Simulation summary

At the DFT-PBEsol level, rhombohedral InAlN2 (R-3m, rhombohedral) shows a G_H of 134.7 GPa, a modulus of elasticity (Hill average) of 334.1 GPa, a C11 of 410.8 GPa, a C12 of 133.5 GPa and a C13 of 93.60 GPa.